Calculated properties

gas-phase reaction AgI → Ag + I / PBE0-D3(BJ) / Ag-I distance to the leaving ligand in the reactant: 2.561 Å / total Wiberg-Mayer bond order to the leaving ligand: 0.81 / relaxed force constant of the bond that breaks: 139 N/m / Bader charge on the leaving ligand in the reactant: -0.39 e / electronic dissociation energy to unrelaxed fragments: 258 kJ/mol